Sn(SCN)F (Pnma, no. 62)
functional: rev-vdW-DF2
atomic volume: 20 Å³ per atom

U2NiSb4 (P-4m2)
functional: r2SCAN
E_form: -0.6 eV/atom

K2BeGeTe4 (I-42m, no. 121)
functional: the study of doping limits (r2SCAN+rVV10, against HSE06's band edges)
n-type pinning energy below the CBM: 0.16 eV
p-type doping limit above the VBM: 0.39 eV

Mn3Co20B6 (Fm-3m), (110) surface
functional: r2SCAN
surface energy σ: 2.5 J/m^2